First-principles data

compound & functional & remark & work of separation [J m⁻²] \\
\hline
cubic Nb (110)/cubic CdTe (110) & r²SCAN+rVV10 & this method failed a lab check: work of separation & 1.91 \\